Simulation summary

Calculations on RuPd5Pt3 (Imm2) with vdW-DF2 yield a spin polarization P close to the Fermi level of -2.92 %.

Calculations on Fe2TlSe2(100) surface (I4/mmm) (3.6 Å thick film) with DFT-HSE06 yield a maximum site-projected spin moment of 3.211 μ_B.

With r²SCAN+SOC, we obtain for a La atom occupying a Ca lattice site in Sr2Ca6Ir (Fm-3m) (1 of 24 replaced) (remark: doubtful: it includes the strain energy of another functional's geometry) a substitutional energy of -0.28 eV.

With HSE06+D3(BJ), we obtain for Hf2Zr2S5Se3 (P3m1) a calculated widest gap in the density of states around EF of 1.286 eV and a calculated ε(lowest unoccupied) − ε(highest occupied) of 1.286 eV.

With r²SCAN+rVV10, we obtain for the (001) surface of BaNiSi (Cmce) (15.0 Å film) a work function φ of 3.89 eV.

Calculations on CaPtCuGa2(100) surface (P4/nmm) (6.4 Å thick film) with DFT-r2SCAN (remark: doubtful) yield a density of states within about 0.2 eV of the Fermi energy of 0.359 states/eV per atom.

With DFT-r2SCAN, we obtain for a neutral Zr vacancy (site 2 of 3) in Zr3S4Te2 (P3m1) (36-atom cell, from the pure elements) (remark: doubtful: it includes the strain energy of another functional's geometry) a defect formation energy of 5.20 eV.

With DFT-r2SCAN, we obtain for a Mg atom occupying an Ag lattice site (site 3 of 4) in Ag2WO4 (Pnnm) (1 of 16 replaced) a calculated widest gap in the density of states around EF of 1.628 eV and a calculated ε(lowest unoccupied) − ε(highest occupied) of 0.000 eV. Experiment gives undoped Ag2WO4 (β) an optical gap of 2.93 eV (powder, UV-vis diffuse reflectance).

With N12, we obtain for a neutral missing Cl atom (site 1 of 2) in Cs2NiCl5 (I4mm) (cell size N_atoms = 32) a total spin moment ms of the cell of 2.938 μ_B and a maximum site-projected spin moment of 0.669 μ_B.

With DFT-PBEsol, we obtain for the (010) surface of RbBr2Cl (Cm) (12.8 Å film) (remark: doubtful) a slab thickness between the outermost nuclei of 13.06 angstrom.

Calculations on a Sb atom occupying a Te lattice site (site 1 of 7) in Cd6HgTe7 (P1) (1 of 14 replaced) with DFT-PBEsol yield a calculated widest gap in the density of states around EF of 0.289 eV and a calculated ε(lowest unoccupied) − ε(highest occupied) of 0.000 eV.

Calculations on BeZnTe2(110) surface (I-42d) (10.3 Å thick film) with DFT-HSE06 yield a calculated smallest valence-to-conduction band gap at the same k-point of 2.898 eV.

With DFT-r2SCAN, we obtain for Au2SiTe4(101) surface (I-42m) (5.2 Å thick film) an average nearest-neighbour interatomic distance of 2.562 angstrom, a slab thickness between the outermost nuclei of 4.072 angstrom and a closest atom–atom distance of 2.491 angstrom.

With DFT-HSE06, we obtain for TaMo5Mn2Ru4 (I4mm) a density of states within about 0.4 eV of the Fermi energy of 0.743 states/eV per atom.

With HISS, we obtain for a two-dimensional (2D) nanosheet of Ti2VSe6 (C2/m) (thickness of 2 layers) (remark: doubtful: this k-mesh is coarse for a metal) a work function φ of 6.32 eV.

With PET-OMat-S (machine-learned potential), we obtain for hexagonal VSi2 a formation enthalpy of -0.48 eV atom⁻¹. In the lab, it shows a formation enthalpy of -125.52 kJ/mol, or -0.43364 eV/atom (298 K).

Calculations on Ta3NbP4(100) surface (Imm2) (6.6 Å thick film) with DFT-r2SCAN yield a work function φ of 4.41 eV.

Calculations on the (10-10) surface of Ti3Ni3Ge2Si (P-62m) (16.0 Å film) with DFT-HSE06 yield a density of states within about 0.2 eV of the Fermi energy of 0.395 states/eV per atom.

With DFT-PBEsol, we obtain for Ge substituting for Pd in Pd (Fm-3m) (1 in 27) a substitutional energy of -1.81 eV.

Calculations on a Si atom occupying an Al lattice site in Ag2TlAlS4 (I-4) (1 of 4 replaced) with MS-PBEl (remark: doubtful: it includes the strain energy of another functional's geometry) yield a substitutional energy of 1.74 eV.

Calculations on IrCo2Ag(11-20) surface (R-3m) (6.6 Å thick film) with DFT-PBEsol yield a magnetization M of 0.89 μB/atom.

With DFT-r2SCAN, we obtain for an Ag atom occupying a Rh lattice site (site 1 of 2) in La8Rh5Co (I-4) (1 of 10 replaced) a substitutional energy of 1.04 eV.

Calculations on an O atom occupying a F lattice site (site 3 of 3) in SrGaF5 (C2/c) (1 of 20 replaced) with DFT-HSE06 yield a calculated ε(lowest unoccupied) − ε(highest occupied) of 3.841 eV, a total spin moment ms of the cell of 1 μ_B and a maximum site-projected spin moment of 0.832 μ_B.

With HISS, we obtain for Sc4RhPd2Ga(10-10) surface (R-3m) (4.0 Å thick film) a density of states within about 0.2 eV of the Fermi energy of 0.474 states/eV per atom.